First-principles data

crystal & symmetry & system & method & remark & isotropic ⁹⁹Tc hyperfine coupling a [MHz] & ⁹⁹Tc dipolar hyperfine constant b (A∥ = a + 2b) [MHz] \\
\hline
zinc-blende SiGe & F-43m & Tc on Si's site, an ordered alloy, charge 0, spin 1/2, about D2d symmetry, nucleus: Tc with 4 Ge at 2.42 to 2.43 Å, part of the defect and with the most spin & DD-PBE0 on HSE06 geometries & transition-metal guests' couplings missed their lab check; the orbital term is left out, and may be large & -145 & 94.2 \\